r2SCAN+rVV10 predicts that RuRhCo2Ni (Cm) (remark: doubtful: it includes the strain energy of another functional's geometry) has an energy of mixing from RuRhCo3 and RuRhNi3 in the Cm structure of 1.299 meV/atom.